With LAK ΔSCF on r²SCAN geometries, we obtain for an O atom (neighbours Ga at 1.84 Å (which has 4 O), Ga at 1.88 Å (4 O), In at 2.29 Å (6 O), Zn at 2.39 Å (5 O); 3.27 Å from the defect) at interstitial H (charge -1; as H on metal; nearest metals Ga at 1.5 Å, Zn at 2.3 Å, Ga at 2.5 Å, Ga at 2.9 Å and Zn at 3.0 Å) in InGaZnO₄ (amorphous) (remark: not checked against measurements; a learned potential made the glass; the structure isn't a minimum in HSE06; usually not the lowest form at this charge; without the cell's charged background, about 0.2 eV higher per unit of positive charge) a core-level O 1s binding-energy shift (relative to its element's mean in the defect-free film) of 0.25 eV.

With r²SCAN ΔSCF on r²SCAN+rVV10 geometries, we obtain for an O atom (in C6H15O3Si; bonded to C and Si, and to Mo of the surface) of reacted Si(OEt)4 (split into C6H15O3Si (on Mo and O) and C2H5O (on Mo)) on Mo(110)-(2×1) with 0.5 ML of O in threefold hollow sites (adsorbate coverage of 0.89 per nm²) (remark: not checked against measurements; other products may be lower) a core-level O 1s binding-energy shift (relative to O bonded to C and Si in gaseous Si(OEt)4, after adding the adsorbate-free surface's work function) of 0.27 eV, an initial-state part of the O 1s shift (relative to O bonded to C and Si in gaseous Si(OEt)4, after adding the adsorbate-free surface's work function) of 2.56 eV and a final-state (screening) part of the O 1s shift (relative to O bonded to C and Si in gaseous Si(OEt)4, after adding the adsorbate-free surface's work function) of -2.29 eV.

With HSE06 ΔSCF on r²SCAN+rVV10 geometries, we obtain for an O atom (in C2HO3Ru; bonded to H and Ru; accepting an H bond from O) of the adsorbed product of the step O-Ru(C5H5)(CO)2* + H2O → O-Ru(OH)(CO)2* + CpH (earlier: RuCpEt(CO)2 binds at O-H and loses Et as C2H6) on α-cristobalite SiO₂(101) surface with 4.9 single silanol groups per nm² (adsorbate coverage of 0.61 per nm²) (remark: not checked against measurements; the product may have lower forms) a core-level O 1s binding-energy shift (relative to O bonded to 2 H in gaseous H2O) of -2.22 eV.

Calculations on an O atom (bonded to H and C, and to Si of the surface; donating an H bond to O) of intact adsorbed hexafluoroacetylacetone (enol) on bare Pnma-NiSi(010) (shortest cell edge along b) (adsorbate coverage of 0.89 per nm²) with PBEsol ΔSCF on r²SCAN+rVV10 geometries (remark: not checked against measurements; the thin slab distorts; the surface is metastable, as it has a lower form) yield a core-level O 1s binding-energy shift (relative to O bonded to H and C in gaseous Hhfac, after adding the adsorbate-free surface's work function) of -1.94 eV.

Calculations on an O atom (bonded to 1 Si at 1.59 Å and 1 Ga at 1.78 Å with an angle of 125°; 1.0 Å into the amorphous SiO2 from the interface at the metal face (0001) of Al0.25Ga0.75N) in a stack of SiO₂/Al₀.₂₅Ga₀.₇₅N system (polar Al₀.₂₅Ga₀.₇₅N orientations) with HSE06 ΔSCF (remark: atoms' shifts narrowly missed their lab check; one small model of the interface) yield a core-level O 1s binding-energy shift (relative to the mean line inside the amorphous SiO2) of -1.55 eV.

With HSE06 ΔSCF, we obtain for an O atom (bonded to 1 Al at 1.83 Å and 2 Hf at 2.06 to 2.12 Å; 1.6 Å from the defect's centre; 1.3 Å into the amorphous HfO2 from the interface) at an O vacancy (charge +2; 1.7 Å into the amorphous HfO2 from the interface) in a stack of HfO₂ on Al₂O₃ (both amorphous) (remark: atoms' shifts narrowly missed their lab check; one small model of the interface; includes a wider rearrangement of the stack) a core-level O 1s binding-energy shift (relative to the same atom without the defect) of 0.34 eV.